Task: estimate the DFT (r2SCAN) result for TaWMo in Fmm2.
Answer: average DOS within approximately ±0.2 eV of the Fermi level 0.465 states/eV per atom and average band velocity magnitude at E$_{F}$ 7.546 10⁵ m/s

Task: estimate the r²SCAN+D3(BJ)-ATM result for In4AlP3Sb2 in I-4m2.
Answer: ΔE$_{f}$ -0.28 eV atom⁻¹